crystal; symmetry; system; theory; remark; result
a-InGaO (In:Ga = 1:2); -; "O atom (bonded to 1 In and 3 Ga; 3.18 Å from the defect) at interstitial H (charge -1; as H on metal; nearest metals In at 1.9 Å, In at 2.0 Å, Ga at 3.2 Å, Ga at 3.2 Å and In at 3.5 Å)"; LAK on r2SCAN geometries; "such values missed their lab check; a learned potential made the glass; usually not the lowest form at this charge; includes a lasting rearrangement of the glass"; C_Q(¹⁷O) 1.55 MHz
clean (-111)-oriented monoclinic HfO2 surface; -; "C atom (bonded to H, 2 C and Pt; one of 4 alike) of intact adsorbed Pt(MeCp)Me3, coverage 0.76 per nm²"; r2SCAN on r2SCAN+rVV10 geometries; -; "Bader effective charge of carbon in the ground state -0.08 e; Bader charge on core-ionised C, counting the hole's positive charge -1.21 e; adsorbate's uptake of Bader electrons in response to core ionisation (overstates the charge transfer) 0.10; difference between the highest and lowest initial-state C 1s shifts of like atoms 0.38 eV"
Pt(111) (clean surface); -; "C atom (bonded to 3 H and C; C-C 1.49 Å) of intact adsorbed acetylacetone (enol), coverage 0.94 per nm²"; r2SCAN+rVV10; -; "C-H bond length (min) 1.09 Å; largest bonded C–H distance 1.10 Å; height relative to the topmost heavy atom of the surface before adsorption 3.2 Å"
Mn-for-Co substitution at the Σ3 (112)[1-10] STGB of fluorite-structured CoSi2; -; 0.96 solute atoms per nm²; RPBE; not checked against measurements; most-stable-site segregation energy, bulk CoSi2 same-site reference, negative when bound -0.61 eV
gaseous GeH3I; -; name: iodogermane; binary-encounter-Bethe (BEB) theory on Hartree-Fock orbitals with an ωB97M-V threshold; this method missed its lab check; maximum total electron ionization cross section σ_max 10.3 Å²
rutile (TiO2); -; Mn atom occupying a Ti lattice site, charge -2, spin 5/2, about D2h symmetry, nucleus: O with 2 Ti at 1.85 to 1.88 Å and 1 Mn at 2.11 Å, 2.11 Å from the atom with the most spin, mean of 4 alike; hybrid DFT (HSE06); -; PAW-sphere p spin population of the atom 0.008 electrons
MgZn3Se4; P-43m; Ir on Zn's site, an ordered alloy; DD-RSH-CAM; -; "upper limit of the stable charge-state range 2 e; lowest charge state that is stable -1 e"
interstitial Cl in amorphous In-Ga-Zn oxide (In:Ga:Zn = 2:2:1); -; -; DD-PBE0; "a learned potential made the glass; not checked against measurements; a lower hop is often missed; one hop doesn't show how mobile it is"; site-to-site standard deviation of the lowest single-hop migration barrier of Cl in charge state -1 0.55 eV
Ge(111) with one H bonded to every outermost Ge atom; -; etch step (*Ge)3GeBr + Br(g) → (*Ge)2GeBr2 + *Ge• (Br• breaking the Ge-Ge back bond), 1.25 nm² cell; r2SCAN+rVV10; "this method missed its lab check on barriers; a barrierless path may exist; its electronic state is in doubt; semilocal DFT tends to lower or remove radicals' barriers; the products lie above the transition state; the saddle covers only part of the step; the saddle may be that of another motion; without the halogen atom's spin-orbit coupling"; TS energy relative to separated reactants -0.82 eV
(Y,Ta)-codoped Hf0.5Zr0.5O2 in the non-polar Pbcn phase, with Y on 6.25% and Ta on 6.25% of cation sites; -; clamped to the polar phase's (001) plane at -2% biaxial strain, in its own lowest orientation, one quasi-random Hf14Zr14Y2Ta2O64 cell; r2SCAN+rVV10; -; "ECN(Y) 5.9; average bond distance of Y to its bonded neighbors 2.220 Å; ECN(Hf) 5.7; average bond distance of Hf to its bonded neighbors 2.074 Å; ECN(Zr) 5.7; average bond distance of Zr to its bonded neighbors 2.089 Å"
WSe2; -; Se recoil, 2H polytype, bonded to 3 W, 150-atom cell at 0 K, at r2SCAN+rVV10's lattice, kicked along [0.8 -1 0.2 -0.14], 60° from pointing at a bonded neighbour, on a line that passes 1.5 Å from the Se atom 3.0 Å ahead, one trajectory after a recoil of 15.7 eV; r2SCAN molecular dynamics; may be off, as a trajectory didn't conserve energy well; "potential energy relative to the perfect crystal at 6.66 fs 0.89 eV; potential energy relative to the perfect crystal at 8.53 fs 1.38 eV; potential energy relative to the perfect crystal at 12.38 fs 2.57 eV; potential energy relative to the perfect crystal at 18.51 fs 4.59 eV; potential energy relative to the perfect crystal at 27.65 fs 6.95 eV; potential energy relative to the perfect crystal at 40.94 fs 8.12 eV"
zinc-blende AlAs; F-43m; Te on As's site next to a vacancy of Al, in its lowest form at each charge; DFT (r2SCAN); "the spin is unsure; not checked against measurements"; "relaxation volume ΔV_rel of the 0 charge state 1.7 Å³; biaxial strain coefficient of the defect formation energy ((001) plane, tensile positive), lowest value over all orientations, charge state 0 -25 meV/%; biaxial strain coefficient of the defect formation energy ((001) plane, tensile positive), highest value over all orientations, charge state 0 0 meV/%; strain derivative of the defect formation energy for uniaxial stress along [110] (tensile strain positive), charge state 0, minimum over defect orientations -29 meV/%; strain derivative of the defect formation energy for uniaxial stress along [110] (tensile strain positive), charge state 0, maximum over defect orientations 11 meV/%"
gaseous RhCp(NCMe)⁺; -; doublet, rearranged, cation of: (acetonitrile)(cyclopentadienyl)rhodium; ωB97X-D3(BJ); -; "shortest rhodium–carbon distance 2.138 Å; distance between Rh and N 2.047 Å"
amorphous In-Ga-Zn-O (In:Ga:Zn = 2:1:3); -; O atom (bonded to 1 In and 2 Ga at 1.82 to 2.10 Å), defect-free, quenched sample 5; r2SCAN with semicore states; "such values missed their lab check; a learned potential made the glass"; C_Q(¹⁷O) 3.79 MHz
low quartz (SiO2); -; vacancy–P defect pair (V_Si–P_Si), net spin 1 μB at charge 0 and 0 μB at charge -1, in a metastable form at charge 0; HISS; such values missed their lab check; "reorganization energy in charge state 0, from the optimized geometry of charge state -1 1.51 eV; HR factor, q = 0, starting at the q = -1 geometry 25; energy of the effective phonon mode at charge 0, 1D configuration coordinate for the 0/-1 transition 52 meV; reorganization energy in charge state -1, from the optimized geometry of charge state 0 2.00 eV; HR factor, q = -1, starting at the q = 0 geometry 30; energy of the effective phonon mode at charge -1, 1D configuration coordinate for the 0/-1 transition 62 meV"
Ga-site Mg with added H close to the a-SiO2/a-InGaZnO4 interface; -; 2.7 Å into the amorphous InGaZnO4 from interface 1; HISS; "one site in one model; shallow levels aren't counted"; "stable charge state at the a-InGaZnO4 VBM 2 e; thermodynamically stable charge state for E_F at the a-InGaZnO4 CBM 0.00 e"
adsorbed P(CH3)3 on Al/Cu-terminated θ-CuAl2(101); -; 1.41 nm² cell; rev-vdW-DF2; "the surface itself rearranges; at best metastable in rev-vdW-DF2; a forced packing, past saturation"; "work function at a coverage of 4.3 per nm² 2.25 eV; mean Bader charge per adsorbate at 4.3 per nm² 0.01 e"
reaction NiH(tmeda)Cl* → Ni(tmeda)Cl* + H* on Al-terminated NiAl(100); -; tmeda: tetramethylethylenediamine; r2SCAN+rVV10//rev-vdW-DF2; this method puts whole depositions too far uphill; ΔE of reaction with adsorbates at infinite separation 0.21 eV
Pd2Si; No. 189; B at an interstitial site, another low site, B next to 6 Pd and 2 Si, host Si displaced off the lattice sites, 1.06 Å from the nearest ideal Si site; DFT (r2SCAN); not checked against measurements; ZPE-uncorrected site energy measured from the r2SCAN-preferred boron site (coordination of 2 Si and 3 Pd) 0.11 eV
solid Mg(thf)(C5H5)2; -; molecular crystal, space group C2/c, 2 formula units per primitive cell; rev-vdW-DF2; "this method missed its lab check on differences between like compounds; this functional's sublimation energies depend on the pseudopotentials"; "magnitude of the static lattice energy (vibrations neglected) 135.5 kJ mol⁻¹; latent heat of sublimation at 298 K 128.5 kJ mol⁻¹; E_coh (relative to isolated molecules at the in-crystal geometry) 140.7 kJ mol⁻¹; energy change upon gas-phase geometry optimization of a molecule extracted from the crystal -5.2 kJ mol⁻¹"
2H-MoS2 (P63/mmc) with a substitutional Te_S density of 7.7×10²⁰ cm⁻³ (2.08% of the S sublattice); -; bulk layered crystal, periodic array of neutral dopants, at the undoped r2SCAN+rVV10 lattice, no spin-orbit coupling; TASK on r2SCAN+rVV10 geometries; "not checked against measurements; other states lie between the host-like edges"; computed minimum filled-to-empty band gap E_gap of the doped material across the Brillouin-zone sampling points 1.088 eV
unmodified rhodium (111); -; ordered monolayer of the amine C10H6F17N (R-NH2 → RNH2*, R = 1H,1H,2H,2H-perfluorodecyl), 2.68 molecules per nm², 1 per cell; rev-vdW-DF2; -; "number of gauche dihedrals in the tail chains 0 per cell; average number of bonds between adsorbate and surface, N_b 1 per molecule; N(molecule)–Rh(surface) bond length 2.15 Å"
the reaction SiFCH3* → CH3* + SiF* on Si/Ti-terminated Ti5Si3(0001); -; -; rev-vdW-DF2; "not checked against measurements; the program warned about an electronic state"; ΔE of reaction with adsorbates at infinite separation -0.24 eV
pristine bixbyite Y2O3(111) surface; -; reaction Y(OCH3)3* + 3 H* (on O) → Y vacancy holding 3 H + Y(OCH3)3(g) at a top Y atom (originally bonded to 5 O), 1.94 nm² cell; r2SCAN+rVV10; not checked against measurements; E_des of the etch product 7.55 eV